Calculated properties

formula	symmetry	theory	remark	result	measured
La2YScO6	P3m1, No. 156	DFT (r2SCAN)	-	calculated band gap 3.7 eV	-
Cs2AuScI6	P4/mmm, No. 123	DFT (PBE)	-	volume 44 Å³/atom	-
YNbO4	Cmmm	DFT (PBE)	-	energy of formation -3.1 eV/atom	-
3R-niobium(IV) sulfide	-	DFT (LDA)	-	density of states within about 0.2 eV of the Fermi level 0.838 states/eV per atom; mean Fermi velocity 2.639 10⁵ m/s	-
GeSSe	P3m1, No. 156	PBE+D3(BJ)	-	volume 21 Å³/atom	-
cristobalite-type aluminium orthophosphate	I-4, No. 82	DFT (r2SCAN)	-	elastic constant C13 14.69 GPa; elastic constant C33 66.60 GPa; elastic constant C44 17.08 GPa; Poisson's ratio (Hill average) 0.104; longitudinal speed of sound in a polycrystal 4.859 km/s; transverse speed of sound in a polycrystal 3.229 km/s	AlPO4 (α-quartz type, P3121): Poisson's ratio 0.09 (298 K, Hill average from single-crystal constants, ultrasonic pulse), longitudinal speed of sound 5.29 km/s (298 K, Hill average from single-crystal constants, ultrasonic pulse), transverse speed of sound 3.55 km/s (298 K, Hill average from single-crystal constants, ultrasonic pulse)
Se	Pbam	DFT (LDA)	doubtful	mean Fermi velocity 11.53 10⁵ m/s	-
InTe (indium(II) telluride)	C2/m, No. 12	PBE+D3(BJ)	-	density 6.656 g/cm³; mean distance to the nearest neighbour 2.869 Å; lattice constant a 12.33 Å; lattice constant b 4.440 Å; lattice constant c 4.705 Å; β of the conventional cell 110.1 °	InTe (I4/mcm): density 6.29 g/cm³ (298 K)